With r2SCAN-D4//ωB97X-D3(BJ), we obtain for the gas-phase dissociative ionization e⁻ + SiMe2F(NHSiMe3) → SiMeF(NHSiMe3)⁺ + CH3 + 2 e⁻ (remark: not checked against measurements) a thermochemical threshold Eth(0 K) of 9.82 eV.

Calculations on the gas-phase dissociative ionization e⁻ + HfF2Cl → HfF2⁺ + Cl + 2 e⁻ with CCSD(T)//ωB97X-D3(BJ) (remark: not checked against measurements) yield a thermochemical threshold Eth(0 K) of 12.77 eV.

Calculations on the gas-phase dissociative ionization e⁻ + RuCpEt(CO) → RuEt(CO)⁺ (rearranged) + Cp + 2 e⁻ with ωB97M-V//ωB97X-D3(BJ) (remark: not checked against measurements; a ground state's spin is unsure) yield a thermochemical threshold Eth(0 K) of 11.04 eV.

With PBE0-D3(BJ)//ωB97X-D3(BJ), we obtain for the gas-phase DI channel e⁻ + HCOCl → 2e⁻ + ClCO⁺ + H (remark: not checked against measurements) a thermochemical threshold Eth(0 K) of 12.20 eV.

Calculations on the reaction B(CF3)3(g) + e⁻ → B(CF3)2(g) + CF3⁻(g) with ωB97M-V//ωB97X-D3(BJ) (remark: not checked against measurements) yield a thermochemical threshold Eth(0 K) of 2.61 eV.

With r2SCAN-D4//ωB97X-D3(BJ), we obtain for the gas-phase dissociative electron attachment e⁻ + HfCl(NMe2) → HfCl + NMe2⁻ (remark: not checked against measurements; the spin-orbit correction may lower a closed shell slightly too much) a thermochemical threshold Eth(0 K) of 3.67 eV.

With CCSD(T)//ωB97X-D3(BJ), we obtain for the gas-phase ion-pair formation e⁻ + Te(SiMe3)F → Te(SiMe3)⁺ + F⁻ + e⁻ (remark: not checked against measurements) a thermochemical threshold Eth(0 K) of 8.04 eV.

Calculations on the gas-phase dissociative electron attachment e⁻ + AlMeEt → AlMe + C2H5⁻ with B2GP-PLYP-D3(BJ)//ωB97X-D3(BJ) (remark: not checked against measurements) yield a thermochemical threshold Eth(0 K) of 1.97 eV.

With CCSD(T)//ωB97X-D3(BJ), we obtain for the polar dissociation of an isolated Ga(SiH3)3 molecule to Ga(SiH3)2⁺ and SiH3⁻ by electron impact (remark: not checked against measurements) a thermochemical threshold Eth(0 K) of 7.68 eV.

With PBE0-D3(BJ)//ωB97X-D3(BJ), we obtain for the gas-phase dissociative electron attachment e⁻ + GaH3(PMe3) → GaH2(PMe3)⁻ + H (remark: not checked against measurements) a thermochemical threshold Eth(0 K) of 2.71 eV.

Calculations on the gas-phase dissociative electron attachment e⁻ + SiFBrI2 → SiBrI2⁻ + F with PBE0-D3(BJ)//ωB97X-D3(BJ) (remark: not checked against measurements) yield a thermochemical threshold Eth(0 K) of 2.87 eV.

Calculations on the gas-phase dissociative ionization e⁻ + TaCl5(SMe2) → TaCl5 + Me2S⁺ + 2 e⁻ with r2SCAN-D4//ωB97X-D3(BJ) (remark: not checked against measurements) yield a thermochemical threshold Eth(0 K) of 9.29 eV.

Calculations on the gas-phase ion-pair formation e⁻ + TeMe(SiH3) → Te(SiH3)⁻ + CH3⁺ + e⁻ with PBE0-D3(BJ)//ωB97X-D3(BJ) (remark: not checked against measurements) yield a thermochemical threshold Eth(0 K) of 9.84 eV.

Calculations on the gas-phase ion-pair formation e⁻ + TaCl2Br2 → TaClBr2⁺ + Cl⁻ + e⁻ with CCSD(T)//ωB97X-D3(BJ) (remark: not checked against measurements) yield a thermochemical threshold Eth(0 K) of 8.19 eV.

Calculations on the gas-phase DI channel e⁻ + COS → 2e⁻ + CO⁺ + S with PBE0-D3(BJ)//ωB97X-D3(BJ) (remark: not checked against measurements) yield a thermochemical threshold Eth(0 K) of 17.47 eV.

With CCSD(T)//ωB97X-D3(BJ), we obtain for the gas-phase ion-pair formation e⁻ + AgCl(PH3) → AgCl⁻ + PH3⁺ + e⁻ (remark: not checked against measurements) a thermochemical threshold Eth(0 K) of 9.63 eV.